Simulation summary

BEEF-vdW on rescaled rev-vdW-DF2 geometries gives the Si-terminated TaSi2(10-12) slab with Ga substituted at one Si site 4.2 Å below the surface (remark: the same calculation in rev-vdW-DF2 missed its lab check on pure metals) a substitutional impurity formation energy (μ_Ga set by gaseous GaH3 minus 3/2 H2, μ_Si by bulk solid Si) of -0.75 eV.
ωB97M-V/C-PCM//B3LYP-D4 with no outer waters gives the aqueous equilibrium [Ni(H2O)6]²⁺ + C2H4NO2⁻ ⇌ [Ni(C2H4NO2)(H2O)4]⁺ + 2 H2O (ligand, in any protonation state: acetohydroxamate) (remark: the same calculation in ωB97M-V/SMD missed its lab check; a structure keeps a stray imaginary mode) a base-10 logarithm of the binding constant K at 25 °C of 23.3.
r²SCAN+rVV10 predicts that interstitial Na in monoclinic As2Se3 in P21/c has a Bader charge of the Na atom in charge state +1 of 0.84 e.
HSE06 on r²SCAN geometries gives an O atom (neighbours Zn at 2.01 Å (which has 3 O), Zn at 2.07 Å (4 O), Zn at 2.15 Å (4 O), In at 2.16 Å (5 O); 1.75 Å from the defect) at an O vacancy holding one H (charge +1; as H on metal; the missing O was bonded to 1 In and 3 Zn; nearest metals Zn at 1.7 Å, In at 2.1 Å, Zn at 2.2 Å, Zn at 2.5 Å and Zn at 3.1 Å) in amorphous In-Zn oxide (In:Zn = 1:3) (remark: such values missed their lab check; a learned potential made the glass) an oxygen-17 quadrupolar coupling C_Q of 3.22 MHz and an EFG asymmetry parameter η of 0.70.
HSE06+rVV10 on r²SCAN+rVV10 geometries predicts that single Co atom on suspended pristine single-layer h-BN, 4% biaxial tension applied (remark: the same calculation in r2SCAN+rVV10 missed its lab check) has an Eb at the lowest-energy site, relative to the free atom (positive = bound) of 0.39 eV and an ETS − E_free atom for penetration through the sheet of 3.81 eV.
B2GP-PLYP-D3(BJ)//ωB97X-D3(BJ) predicts that the fragmentation of gaseous Ir(CO)(PF3) into Ir(CO) and PF3⁻ upon electron capture (remark: not checked against measurements) has a reaction threshold energy from thermochemistry at 0 K of 2.27 eV.
PBEsol (partly with r²SCAN force constants) + Boltzmann transport (3- and 4-phonon and isotope scattering) gives indium phosphide (T = 300 K, BTE-RTA) a phonon mean free path (MFP) at which cumulative κ reaches 10% of the total of 53 nm, a phonon mean free path (MFP) at which cumulative κ reaches 50% of the total of 610 nm and a phonon mean free path (MFP) at which cumulative κ reaches 90% of the total of 3900 nm.
LC-ωPBE-D3(BJ)/SMD//B3LYP-D4 predicts that the breaking of the Si-N bond in a cluster model of SiCN, Si(NH2)3-N(CH3)SiH3, by HF with H3O⁺ participation in the aqueous phase (reactants plus 3 explicit H2O, preformed etchant complex conc. 1 M, associative mechanism) (remark: this method missed its lab check; probably overstates the barrier, as another protonated group would leave first; a lower path may exist; ωB97M-V's Si-N barriers are far below those from measured etch rates) has a Gibbs free energy barrier at 25 °C (largest rise from the reactants or any preceding minimum) of 45.5 kJ mol⁻¹ and a log₁₀(k_TST/s⁻¹) per bond (25 °C, [preassociated etchant] = 1 M) of 4.8.
DD-RSH-CAM predicts that Co at the Si position (Co_{Si}) in 3C-silicon carbide has a shortest Co–C bond length, q = +1 of 2.02 Å, a displacement of Co from the lattice site in charge state +1 of 0.00 Å, a shortest Co–C bond length, q = 0 of 1.99 Å, a displacement of Co from the lattice site in charge state 0 of 0.03 Å, a shortest Co–C bond length, q = -1 of 2.00 Å and a displacement of Co from the lattice site in charge state -1 of 0.00 Å.
HSE06 on r²SCAN geometries gives SiGe (F-43m) with Al replacing 3.12% of the Ge atoms (7.3×10²⁰ cm⁻³) (ordered alloy, neutral dopants in a periodic supercell, undoped r2SCAN lattice parameters, without SOC) (remark: not checked against measurements) an EV − EF (undoped host with the same number of holes in jellium) of 0.295 eV.
transition-state theory on rev-vdW-DF2//r²SCAN+rVV10 predicts that the reaction CF3COOH → O2CCF3* + H* (opening one of the surface's Si-O bonds) on OH-terminated amorphous SiO2 (4.1 OH nm⁻²) (in-plane cell area 1.45 nm², pressure of the gas 10 Pa) (remark: this method missed its lab check on sticking probabilities; a lower path may exist; one patch of a glass that a learned potential made; the product can fall back, so it assumes a further step that takes 1 s; the slab has a lower form; with estimated vibrations) has a log10 of the net rate per site in s⁻¹ at 150 °C, for this reaction in the absence of competing ones of -9.8, a log10 of the net rate per site in s⁻¹ at 250 °C, for this reaction in the absence of competing ones of -10.8, a log10 of the net rate per site in s⁻¹ at 350 °C, for this reaction in the absence of competing ones of -11.5 and a log10 of the net rate per site in s⁻¹ at 450 °C, for this reaction in the absence of competing ones of -12.0.
rev-vdW-DF2//r²SCAN+rVV10 predicts that the reaction Ru(chd)(CO)3 → RuC9H8O3* (in which its Ru-C bond parts; Ru(chd)(CO)3 = tricarbonyl(1,3-cyclohexadiene)ruthenium) on clean Pt(111) surface (slab cell with a surface area of 1.07 nm²) (remark: r2SCAN+rVV10 missed its lab check on barriers; its electronic state is in doubt; the saddle may be that of another motion) has a transition-state energy relative to the separated reactants of -0.48 eV.
ωB97M-V//ωB97X-D3(BJ) gives the gas-phase dissociative electron attachment e⁻ + BMe2(OSiMe3) → BMe2 + OSiMe3⁻ (remark: not checked against measurements) a reaction threshold energy from thermochemistry at 0 K of 3.57 eV.
transition-state theory on rev-vdW-DF2//r²SCAN+rVV10 predicts that 1,2-ethanedithiol adsorbed on clean Ru(0001) surface (in-plane cell area 1.01 nm², pressure of the gas 10 Pa) (remark: this method missed its lab check on desorption) has a log10 of the equilibrium fractional coverage of the molecular (non-dissociated) precursor state at 250 °C, ignoring its reactions of 0.0.
RPBE gives a coherent W film on TiN(111) whose next N plane is entirely O (remark: the same calculation in r2SCAN+rVV10 missed its lab check on wetting; an idealized termination) an energy per atom to add ML 1, referenced to strain-free bulk metal (negative if wetting) of 2.45 eV, an incremental formation energy per atom of layer 2 vs. unstrained bulk metal of -0.02 eV, an incremental formation energy per atom of layer 3 vs. unstrained bulk metal of 0.59 eV, a surface energy change Δγ at 1 ML, with the film metal referenced to its bulk of 5.08 J m-2 and a cohesive energy per atom of the first monolayer on the substrate, including film–substrate bonding, vs. free atoms (positive = bound) of 5.20 eV.
ωB97M-V/SMD//B3LYP-D4 with 12 explicit outer waters plus a DLPNO-CCSD(T) correction found without them gives [Sc(H2O)7]3+ + HO2- = [Sc(HO2)(H2O)5]2+ + 2 H2O (aqueous) (ligand, in any protonation state: peroxide) (remark: the same calculation in ωB97M-V/SMD missed its lab check; the method's mean absolute error on like measurements is 2.3 log units) a base-10 logarithm of the binding constant K at 25 °C of 10.7.
RPBE//r²SCAN+rVV10 predicts that the reaction BuPO3H2 → O2P(OH)Bu* + H* (by O-H scission; BuPO3H2 = butylphosphonic acid) on clean W(110) surface (slab cell with a surface area of 1.13 nm²) (remark: r2SCAN+rVV10 missed its lab check on barriers) has an ETS − EIS, with the adsorbed state as initial state (IS) of 0.30 eV and a transition-state energy relative to the separated reactants of -0.20 eV.
harmonic transition-state theory on RPBE//rev-vdW-DF2 predicts that the decomposition of surface-bound SiBrCH3 to surface-bound CH3 and SiBr on silicon-terminated C54-TiSi2(111) has a decadic logarithm of the forward rate coefficient in s⁻¹ at 200 °C of -1.6, a decadic logarithm of the forward rate coefficient in s⁻¹ at 300 °C of 1.0 and a decadic logarithm of the forward rate coefficient in s⁻¹ at 400 °C of 2.8.
HSE06 (partly with r²SCAN force constants) + T-matrix and Boltzmann transport predicts that Be at the Ga position (Be_{Ga}) in monoclinic gallium oxide (1 × 10²⁰ defects per cm³ on tetrahedral gallium sites, each of charge -1, excluding scattering by free electrons and holes) (remark: the same calculation in r2SCAN missed its lab check on dopants that give free carriers; the defect's scattering is probably a little low; the change in the bonds probably reaches beyond the atoms calculated; the longest shear waves are probably too slow) has an average phonon-defect scattering rate at 1 THz of 0.11 ns⁻¹.
r²SCAN+rVV10 gives polar o-ZrO2 co-doped on the cation sublattice with Al (3.12%) and Ta (3.12%) (fully relaxed, single Zr30AlTaO64 SQS) (remark: not checked against measurements) a ⟨ε∞⟩ of 5.04.
HSE06 on r²SCAN geometries gives an O atom (bonded to 3 In and 1 Zn; 2.63 Å from the defect) at interstitial H (charge -1; as H on metal; nearest metals In at 1.8 Å, Zn at 1.9 Å, In at 2.5 Å, In at 2.8 Å and Zn at 2.8 Å) in indium zinc oxide (amorphous, 1 In per 1 Zn) (remark: such values missed their lab check; a learned potential made the glass; usually not the lowest form at this charge) an oxygen-17 quadrupolar coupling C_Q of -1.98 MHz.
r2SCAN predicts that P_Ge at the perfect screw dislocation in germanium in Fd-3m (Burgers vector 1/2⟨110⟩, line along ⟨110⟩, core structure: glide set, reconstructed with a double period, one defect per 16.1 Å of line) has a d_min(P–X) in bulk, X = any neighboring atom, charge state +1 of 2.43 Å and a Löwdin atomic charge on P in the bulk (q = +1) of 0.07 e.
HSE06 predicts that Au at the Si position (Au_{Si}) in β-silicon nitride in P63/m (charge +1, spin 1, about C1 symmetry, nucleus: N with 2 Si at 1.69 to 1.70 Å and 1 Au at 2.14 Å, 3.14 Å from the atom with the most spin) has a p-orbital spin population in the atom's PAW sphere of 0.296 electrons.
HSE06 on r²SCAN geometries gives a Zn atom (bonded to 4 O; 2.96 Å from the defect) at interstitial H (charge +1; as a hydroxyl; nearest metals Zn at 2.4 Å, In at 2.7 Å, Ga at 2.8 Å, In at 2.8 Å and Zn at 3.0 Å) in amorphous mixed oxide of indium, gallium and zinc in the atomic proportions 5:1:3 (remark: such values missed their lab check; a learned potential made the glass) a ⁶⁷Zn C_Q of 17.6 MHz.
rev-vdW-DF2//r²SCAN+rVV10 predicts that MoCl5 adsorbed on a full inhibitor layer of 3-hexyne (bound by hexyne + H* → C6H11*; 2.7 per nm²), less one molecule per cell, on OH-terminated amorphous TiO2 (4.1 OH nm⁻²) (slab cell with a surface area of 1.46 nm²) (remark: not checked against measurements; one patch of a glass that a learned potential made) has a molecular ΔE_ads (negative for binding) of -1.16 eV.
HSE06 on r²SCAN+rVV10 geometries predicts that ZrO2 in the antipolar Pbca structure, dual-substituted on the cation sublattice with 12.5% Gd and 12.5% Ta (fully relaxed, single Zr24Gd4Ta4O64 SQS) (remark: not checked against measurements; 4f levels left out) has a highest occupied electronic level measured from that of the polar Pca2_1 structure, with energies lined up at the anions of -0.01 eV and an anion-aligned conduction band edge, with the polar Pca21 phase's conduction band edge as zero of -0.19 eV.
ωB97M-V//PBE0-D3(BJ) gives the gas-phase reaction SiEtCl3 → SiHCl3 + C2H4 (remark: not checked against measurements) a ΔH‡ (298 K), one step of 351.5 kJ mol⁻¹, a single-step Gibbs free energy barrier at 298 K and 1 bar of 355 kJ mol⁻¹, a single-step Gibbs free energy barrier at 500 K and 1 bar of 357 kJ mol⁻¹ and a single-step Gibbs free energy barrier at 700 K and 1 bar of 360 kJ mol⁻¹.
ωB97X-D3(BJ) predicts that the TS of the silylation RhCl(CO)2(g) + SiH4(g) → Rh(SiH3)(CO)2(g) + HCl(g) (along the singlet reaction coordinate) has an absolute frequency of the imaginary mode of 340 1/cm, a r_Rh–H (extra reactant–reactant bond) of 1.83 Å, a Rh-H MBO (additional reactant–reactant bond) of 0.19, a r_C–Si (extra reactant–reactant bond) of 2.74 Å, a C-Si MBO (additional reactant–reactant bond) of 0.18 and a sum of Hirshfeld charges on the atoms of the first reactant of 0.03 e.
harmonic transition-state theory on optB88-vdW//rev-vdW-DF2 predicts that CH3C* → CH2C* + H* on the Si-terminated tetragonal MoSi2(112) surface (remark: the same calculation in rev-vdW-DF2 missed its lab check on barriers) has a decadic logarithm of the forward rate coefficient in s⁻¹ at 200 °C of 0.6, a decadic logarithm of the forward rate coefficient in s⁻¹ at 300 °C of 2.8 and a decadic logarithm of the forward rate coefficient in s⁻¹ at 400 °C of 4.3.
HSE06 gives interstitial H in amorphous InGaZnO4 (mean over 8 sites with 1 In + 1 Ga + 1 Zn around the hydroxyl's O) (remark: a learned potential made the glass; not checked against measurements) a lowest one-hop O–O proton transfer barrier, q = +1 of 0.57 eV.
r²SCAN on r²SCAN+rVV10 geometries predicts that a C atom (bonded to 2 O and C) of gaseous pivalic acid (tBuCOOH) (isolated gas-phase molecule) has a C Bader charge (ground state) of 1.55 e and a Q_Bader of C (final state, incl. core-hole charge) of 0.48 e.
ωB97X-D3(BJ) predicts that the abstraction AlH(CH3)2(g) + Cl(g) → AlH(CH2)(CH3)(g) + HCl(g) has a d(C-H) for the reacting bond of reactant 1 of 1.11 Å, a Mayer bond order of the first reactant's reacting carbon–hydrogen bond of 0.93, an atomic charge of Al in the first reactant from Hirshfeld population analysis of 0.55 e and a Hirshfeld charge of the reaction-site C atom in the first reactant of -0.32 e.